DFT results

According to r2SCAN+rVV10, tetragonal In₂MgTe₄ (P4̄2m, no. 111) has a volume of 35.2 Å3/atom.
At the r2SCAN+rVV10 level, rhombohedral InZnSbTe (R3m, no. 160) shows a density of 5.64 g/cc, an E_compound − E_competing phases of 43 meV atom⁻¹ and a cohesive energy per atom of 2.73 eV atom⁻¹.
At the phonons alone in r2SCAN, at 300 K level, rhombohedral Cu₂CaLi₂As₂ (R3̄m, no. 166) shows an electron mean free path λ at 300 K (r2SCAN) of 13.7 nm.
According to r2SCAN, hexagonal BiRuZr₆Se (P6̄, no. 174) has a density of 8.15 g/cc, an E_compound − E_competing phases of 30 meV atom⁻¹, a cohesive energy per atom of 5.65 eV atom⁻¹ and a DOS at the Fermi level of 0.73 per eV per atom.
According to r2SCAN+rVV10, cubic BiSn (Fm3̄m, no. 225) has a density of 8.81 g/cc, a cohesive energy per atom of 2.94 eV atom⁻¹ and a DOS at the Fermi level of 0.447 per eV per atom.
According to r2SCAN+rVV10, Sr3PbSe4 (Pm-3m) has a density of 5.43 g/cc, an E_compound − E_competing phases of -1 meV atom⁻¹ and a cohesive energy per atom of 4.43 eV atom⁻¹.
At the r2SCAN level, rhombohedral Zn₂CdNi₃ (R3m, no. 160) shows a heat of formation of -0.03 eV atom⁻¹.
According to r2SCAN, rhombohedral Pt₂RbS₃ (R3̄m, no. 166) (remark: without LO-TO splitting) has a maximum zone-center phonon frequency (no LO-TO splitting) of 352 1/cm.
At the a calculation of effective masses (r2SCAN on HSE06+D3's structure, without spin-orbit coupling) level, trigonal CuSH (P3̄m1, no. 164) shows an effective hole mass mh* along the direction of smallest mass of 0.52 m_e, a largest principal effective mass of holes of 4.40 m_e, a splitting between the top two valence bands at the VBM of 0.00 eV, a smallest vertical gap to the next band up among states near the conduction band edge of 1.32 eV, a minimum energy spacing between the highest and second-highest valence bands near the band edge of 0.00 eV and an energy of the lowest opposite-spin conduction state above the conduction band minimum of 0.00 eV.
At the r2SCAN+rVV10, from the optical spectrum level, tetragonal Co₂KSe₂ (I4/mmm, no. 139) shows a Drude plasma frequency of 1.95 eV.
According to r2SCAN, averaged at 300 K, Ba2MgTeO6 (Fm-3m) has an average hole effective mass of 2.12 m_e.
At the DD-r2SCANH with spin-orbit coupling level, trigonal IrNaS₂ (P3̄m1, no. 164) shows a theoretical band gap of 2.27 eV.